First-principles data

## Li2TaNbO4 (P-3m1), 2 + 2 superlattice
HSE06 results
atomic volume: 9.4 Å3/atom